When rhombohedral In4AlSb2As3 in R3m is calculated with MACE-MPA-0 (machine-learned potential), the Hill shear modulus is 20.12 GPa, the polycrystalline Young's modulus (Hill) is 52.99 GPa, the C11 is 80.87 GPa, the C12 is 34.61 GPa, the C13 is 28.98 GPa and the C33 is 87.76 GPa.
We ran SevenNet-l3i5 (machine-learned potential) on tetragonal H4Pb2CuO4I2 in P4mm and found that its Hill shear modulus is 10.54 GPa, its polycrystalline Young's modulus (Hill) is 27.70 GPa, its C11 is 49.22 GPa, its C12 is 17.48 GPa, its C13 is 13.86 GPa and its C33 is 38.02 GPa.
When tetragonal V5RhAl2 in P-4m2 is calculated with MACE-MPA-0 (machine-learned potential), the Hill shear modulus is 61.38 GPa, the polycrystalline Young's modulus (Hill) is 161.1 GPa, the C11 is 245.7 GPa, the C12 is 87.31 GPa, the C13 is 87.53 GPa and the C33 is 273.0 GPa.
When LiIn5S4Se4 in P-42m is calculated with SevenNet-0 (machine-learned potential), the Hill shear modulus is 12.47 GPa, the polycrystalline Young's modulus (Hill) is 31.56 GPa, the C11 is 37.00 GPa, the C12 is 24.35 GPa, the C13 is 14.56 GPa and the C33 is 27.38 GPa.
When monoclinic Pb2HgS2Br2 in C2/m (lattice parameters set to Pb2HgS2I2 values) is calculated with rev-vdW-DF2, the Hill shear modulus is 3.93 GPa, the polycrystalline Young's modulus (Hill) is 10.54 GPa and the Poisson's ratio (Voigt–Reuss–Hill average) is 0.343.
When tetragonal KBe4As3 in P4/mmm is calculated with DFT (PBEsol), the Hill shear modulus is 30.26 GPa, the polycrystalline Young's modulus (Hill) is 75.03 GPa, the C11 is 142.1 GPa, the C12 is 4.98 GPa and the C13 is 20.20 GPa.
We ran PET-OMat-S (machine-learned potential) on hexagonal NbFe6Ge4Si2 in P6/mmm and found that its Hill shear modulus is 76.26 GPa, its polycrystalline Young's modulus (Hill) is 194.3 GPa, its Poisson's ratio (Voigt–Reuss–Hill average) is 0.274, its longitudinal sound speed in the polycrystalline material is 5.659 km s⁻¹, its transverse wave speed cT in a polycrystalline solid is 3.156 km s⁻¹ and its Debye temperature from elastic constants is 445.8 K.
We ran MACE-MPA-0 (machine-learned potential) on orthorhombic LaPt4Si in Cmmm and found that its Hill shear modulus is 39.47 GPa, its polycrystalline Young's modulus (Hill) is 109.9 GPa, its Poisson's ratio (Voigt–Reuss–Hill average) is 0.392, its longitudinal sound speed in the polycrystalline material is 3.938 km s⁻¹, its transverse wave speed cT in a polycrystalline solid is 1.660 km s⁻¹ and its Debye temperature from elastic constants is 212.1 K.
When monoclinic Li3VO4 in C2/m is calculated with DFT (PBEsol), the Hill shear modulus is 76.30 GPa, the polycrystalline Young's modulus (Hill) is 186.3 GPa, the Poisson's ratio (Voigt–Reuss–Hill average) is 0.221, the longitudinal sound speed in the polycrystalline material is 7.875 km s⁻¹ and the transverse wave speed cT in a polycrystalline solid is 4.713 km s⁻¹.
When KBaP in F-43m is calculated with DFT-LDA, the Hill shear modulus is 12.69 GPa, the polycrystalline Young's modulus (Hill) is 33.21 GPa, the C11 is 52.28 GPa, the C12 is 17.26 GPa and the C44 is 10.21 GPa.
When monoclinic Ir3Ag4Cu in P2/m is calculated with SevenNet-0 (machine-learned potential), the Hill shear modulus is 30.98 GPa, the polycrystalline Young's modulus (Hill) is 87.28 GPa, the Poisson's ratio (Voigt–Reuss–Hill average) is 0.409, the longitudinal sound speed in the polycrystalline material is 3.792 km s⁻¹, the transverse wave speed cT in a polycrystalline solid is 1.491 km s⁻¹ and the Debye temperature from elastic constants is 199.8 K.
When hexagonal W2AlC in P6_3/mmc is calculated with PET-MAD-S 1.6 (machine-learned potential), the Hill shear modulus is 93.53 GPa, the polycrystalline Young's modulus (Hill) is 240.1 GPa, the C11 is 270.5 GPa, the C12 is 68.37 GPa, the C13 is 189.8 GPa and the C33 is 382.3 GPa.
We ran HSE06 hybrid DFT on rock-salt NpN (remark: doubtful) and found that its Hill shear modulus is 94.36 GPa, its polycrystalline Young's modulus (Hill) is 243.2 GPa, its C11 is 355.5 GPa, its C12 is 109.7 GPa, its C44 is 78.99 GPa and its Poisson's ratio (Voigt–Reuss–Hill average) is 0.288.
We ran PET-OMat-S (machine-learned potential) on tetragonal TiMoCo3Ga3 in P-4m2 and found that its Hill shear modulus is 29.51 GPa, its polycrystalline Young's modulus (Hill) is 83.48 GPa, its C11 is 191.0 GPa, its C12 is 187.6 GPa, its C13 is 129.9 GPa and its C33 is 197.7 GPa.
We ran PET-OMat-S (machine-learned potential) on orthorhombic KNa4I5 in Immm and found that its Hill shear modulus is 7.46 GPa, its polycrystalline Young's modulus (Hill) is 18.91 GPa, its Poisson's ratio (Voigt–Reuss–Hill average) is 0.267, its longitudinal sound speed in the polycrystalline material is 2.620 km s⁻¹, its transverse wave speed cT in a polycrystalline solid is 1.478 km s⁻¹ and its Debye temperature from elastic constants is 146.6 K.
We ran rVV10 on monoclinic C14F8S2 in P2_1/c and found that its Hill shear modulus is 3.68 GPa, its polycrystalline Young's modulus (Hill) is 10.14 GPa and its Poisson's ratio (Voigt–Reuss–Hill average) is 0.378.
When orthorhombic CoNi5 in Cmmm is calculated with MACE-MPA-0 (machine-learned potential), the Hill shear modulus is 103.5 GPa, the polycrystalline Young's modulus (Hill) is 268.2 GPa, the Poisson's ratio (Voigt–Reuss–Hill average) is 0.295, the longitudinal sound speed in the polycrystalline material is 6.323 km s⁻¹, the transverse wave speed cT in a polycrystalline solid is 3.409 km s⁻¹ and the Debye temperature from elastic constants is 510.2 K.
When pyrite-type CoPS is calculated with r2SCAN meta-GGA, the Hill shear modulus is 139.2 GPa, the polycrystalline Young's modulus (Hill) is 323.4 GPa, the C11 is 396.3 GPa, the C12 is 40.98 GPa and the C44 is 118.2 GPa.
When cubic Nb6AlAu in Pm-3 is calculated with PET-OMAD-S (machine-learned potential), the Hill shear modulus is 52.98 GPa, the polycrystalline Young's modulus (Hill) is 142.7 GPa, the C11 is 267.9 GPa, the C12 is 98.05 GPa, the C44 is 38.26 GPa and the Poisson's ratio (Voigt–Reuss–Hill average) is 0.346.
When rhombohedral Ba3W2O9 in R-3m is calculated with PET-OMat-S (machine-learned potential), the Hill shear modulus is 54.97 GPa, the polycrystalline Young's modulus (Hill) is 138.1 GPa, the C11 is 199.5 GPa, the C12 is 62.31 GPa, the C13 is 50.32 GPa and the C33 is 139.7 GPa.
When orthorhombic CaNiSi3 in Cmmm is calculated with PET-OMat-S (machine-learned potential), the Hill shear modulus is 61.14 GPa, the polycrystalline Young's modulus (Hill) is 150.5 GPa, the Poisson's ratio (Voigt–Reuss–Hill average) is 0.231, the longitudinal sound speed in the polycrystalline material is 6.962 km s⁻¹, the transverse wave speed cT in a polycrystalline solid is 4.119 km s⁻¹ and the Debye temperature from elastic constants is 529.7 K.
We ran MACE-MPA-0 (machine-learned potential) on trigonal CsTlZn2Sb2 in P-3m1 and found that its Hill shear modulus is 13.89 GPa, its polycrystalline Young's modulus (Hill) is 35.38 GPa, its C11 is 66.84 GPa, its C12 is 29.93 GPa, its C13 is 15.17 GPa and its C33 is 22.63 GPa.
When VPd6In in P4/mmm is calculated with MACE-MPA-0 (machine-learned potential), the Hill shear modulus is 66.54 GPa, the polycrystalline Young's modulus (Hill) is 174.6 GPa, the C11 is 214.8 GPa, the C12 is 128.3 GPa, the C13 is 122.8 GPa and the C33 is 217.4 GPa.
We ran optPBE-vdW on trigonal B4P2AsSb in P3m1 and found that its Hill shear modulus is 119.8 GPa, its polycrystalline Young's modulus (Hill) is 273.9 GPa, its C11 is 300.8 GPa, its C12 is 48.59 GPa and its C13 is 23.88 GPa.